Computed values

Within GGA-PBEsol, cadmium sulfide (CdS) in P6_3mc (wurtzite-type, sheared along [1-100] on (0001) with the remaining stresses relaxed to zero) (remark: the same calculation in r2SCAN missed its lab check) is found to have a τ_ideal (true shear stress, first peak) of 2.71 GPa. barium fluoride (BaF2) in Fm-3m (CaF2-type, under pure shear stress on (111) along [11-2]) was studied in HSE06 on r2SCAN geometries (remark: the same calculation in r2SCAN missed its lab check; in r2SCAN an instability sets in before the peak), where its ideal shear strength τ_max (estimated at the strain where the r2SCAN stress peaks) equals 8.66 GPa. Within RPBE, titanium dioxide (TiO2) in I4_1/amd (anatase, [100] shear on (011) under otherwise stress-free conditions) (remark: the same calculation in r2SCAN missed its lab check; the crystal gives way abruptly) is found to have a τ_ideal (true shear stress, first peak) of 9.33 GPa. Within GGA-PBEsol, Fe in Im-3m (in shear on (110) along [001], other stresses relaxed) (remark: this method missed its lab check; functionals differ widely for this metal; in PBEsol an instability sets in before the peak) is found to have a τ_ideal (true shear stress, first peak) of 20.0 GPa and a theoretical shear strength normalised by the shear modulus of 0.149. beryllium telluride (BeTe) in F-43m (under (111)[11-2] shear, all other stress components relaxed) was studied in r2SCAN meta-GGA (remark: this method missed its lab check; another distortion may set in much earlier; the crystal gives way abruptly), where its τ_ideal (true shear stress, first peak) equals 7.10 GPa. Within RPBE, BAs in F-43m (in shear on (111) along [1-10], other stresses relaxed) (remark: the same calculation in r2SCAN missed its lab check) is found to have a τ_ideal (true shear stress, first peak) of 20.0 GPa. silicon carbide (SiC) in P6_3mc (6H, (0001)[1-100] shear, all other stress components relaxed) was studied in HSE06 on r2SCAN geometries (remark: the same calculation in r2SCAN missed its lab check), where its ideal shear strength τ_max (estimated at the strain where the r2SCAN stress peaks) equals 32.2 GPa. Within HSE06 on r2SCAN geometries, indium antimonide (InSb) in F-43m (under (111)[-1-12] shear, all other stress components relaxed) (remark: the same calculation in r2SCAN missed its lab check) is found to have an ideal shear strength τ_max (estimated at the strain where the r2SCAN stress peaks) of 5.19 GPa.